First-principles data

1. SnTaNbO6 (space group Cm), neutral O vacancy (site 6 of 6), 27-atom cell: HSE06 mean outward shift of the defect site's first shell of neighbours -0.155 Å, largest shift of a host atom 0.943 Å
2. Sr2LaTaO6 (space group P21/c), neutral O monovacancy (site 1 of 3), 40-atom simulation cell: r2SCAN mean outward shift of the defect site's first shell of neighbours 0.025 Å, largest shift of a host atom 0.098 Å
3. Fe3Co2 (space group I4/mmm), neutral antisite Fe on the Co sublattice, 25-atom simulation cell: r2SCAN mean outward shift of the defect site's first shell of neighbours 0.006 Å, largest shift of a host atom 0.010 Å
4. PbSnS2 (space group C2/m), neutral Sn vacancy (site 1 of 3), 48-atom cell: r2SCAN mean outward shift of the defect site's first shell of neighbours 0.127 Å, largest shift of a host atom 0.209 Å